Computed values

Cu self-diffusion along the Σ9 (111)/(-1-15)[1-10] asymmetric tilt grain boundary in fcc Cu
functional: DFT (r2SCAN)
remark: this method missed its lab check
[1-10] diffusion activation energy, migration plus any defect formation: 1.04 eV
[11-2] diffusion activation energy, migration plus any defect formation: 1.46 eV

C diffusion along the Σ5 (001) twist grain boundary in fcc Rh
functional: DFT (r2SCAN)
remark: this method missed its lab check; may depend on the cell's width
[-130] diffusion activation energy, migration plus any defect formation: 1.02 eV
minimum activation energy over directions, referenced to bulk diffusion: -0.60 eV
activation energy in the easiest direction minus the bulk value, plus the segregation energy: -1.18 eV

Cl GB diffusion in bcc Mo (along the Σ3(111)[1-10] STGB)
functional: DFT (r2SCAN)
remark: this method missed its lab check
[1-10] diffusion activation energy, migration plus any defect formation: 1.43 eV
[11-2] diffusion activation energy, migration plus any defect formation: 1.46 eV
minimum activation energy over directions, referenced to bulk diffusion: -1.64 eV
activation energy in the easiest direction minus the bulk value, plus the segregation energy: -3.56 eV